crystal, system, functional, remark, length of the breaking Cl-Si bond in the transition state [Å], "ν‡ (magnitude of the imaginary frequency, fixed slab) [cm-1]", total net Bader charge of the adsorbed species in the TS geometry [e], ZPE difference between transition state and initial state [eV]
reaction Si2Cl6* → SiCl2SiCl3* + Cl* on Si-terminated CoSi2(111) precovered with 2.7 Me-amd per nm², "1.49 nm² cell, Me-amd: N,N'-dimethylacetamidinate", rev-vdW-DF2, "the layer has a lower arrangement that the search missed; the barrier may be too low, as DFT didn't follow the whole path", 2.37, 116, -0.83, -0.05